* bixbyite In2O3 (Ia-3), N on O's site next to N on O's site, charge +1, spin 1/2, about C2 symmetry, nucleus: In with 4 O at 2.12 to 2.16 Å and 2 N at 2.22 Å, 2.22 Å from the atom with the most spin: r2SCAN on HSE06 geometries (remark: the isotropic part lacks core polarization) isotropic part of the ¹¹⁵In hyperfine interaction -419 MHz, axial hyperfine parameter b for indium-115 (with A∥ = a + 2b) 23.3 MHz
* monoclinic InGaZnO4 (IGZO) (P2/m, monoclinic), complex formed by an aluminum atom occupying a zinc lattice site and interstitial oxygen, Ga and Zn ordered in rows, charge 0, spin 1/2, about C1 symmetry, nucleus: In with 6 O at 2.16 to 2.23 Å, 3.44 Å from the atom with the most spin: r2SCAN on HSE06 geometries (remark: this charge is never the stable one; the isotropic part lacks core polarization) isotropic part of the ¹¹⁵In hyperfine interaction 2.72 MHz, axial hyperfine parameter b for indium-115 (with A∥ = a + 2b) 0.37 MHz